Simulation summary

Crystal	Symmetry	System	Method	Remark	Result
BaLaCuTe3	Pnma, No. 62	-	DFT-r2SCAN	-	compression modulus 34 GPa
Lu8MnGe3O20	P1	-	DFT-r2SCAN	-	shear modulus G 52 GPa; modulus of elasticity in tension 133 GPa
kyawthuite (bismuth antimonate)	-	(111) slab	r2SCAN+rVV10	-	surface energy γ 1.2 J/m2
K3Se5	P1	-	r2SCAN+rVV10	-	ΔH_f -0.8 eV atom⁻¹
CdZn2Se3	Cc, No. 9	-	G0W0 from r2SCAN (with r2SCAN's spin-orbit coupling added)	-	calculated G0W0+SOC direct band gap 2.13 eV; calculated direct QP gap minus fundamental QP gap (G_0W_0, SOC included) 0.00 eV
AgZn2InS4	I-42m, No. 121	(102) slab	DFT-r2SCAN	-	surface energy γ 0.5 J/m2
AgAu5Si	P4/mmm, No. 123	(112) slab	DFT-r2SCAN	-	electron work function 5.0 eV
Zn3WN4	Pmn21	-	DFT (LDA)	-	mean atomic volume 12 Å³ per atom
CoCd12As23	P1	-	r2SCAN+rVV10	-	magnetization M 0.0 Bohr magnetons per atom
ordered Ga0.2Al0.8Sb	Imm2, No. 44	-	DFT-r2SCAN	no self-trapped carrier was found	E_ST (hole) 0.00 eV
LaNi4Pt	Cmmm, No. 65	neutral V_Ni, Ni-rich chemical potentials	DFT-r2SCAN	-	defect formation energy 0.8 eV
HfNiBi	Pmma	-	r2SCAN+rVV10	-	ΔH_f -0.4 eV atom⁻¹